{"formula": "interstitial O near the interface of SiO2 on Si3N4", "case": "1.4 Å into the amorphous Si3N4 from interface 2, bonded to 2 Si at charge +2, bonded to 2 Si at charge -2", "xc": "HISS", "remark": "one site in one model; shallow levels aren't counted; includes a wider rearrangement of the stack; the defect moves or rebonds away from this site; its depth differs with its charge", "preferred charge state for a Fermi level at the valence band top of amorphous Si3N4 [e]": 2, "equilibrium charge state at EF = EC in a-Si3N4 [e]": -2}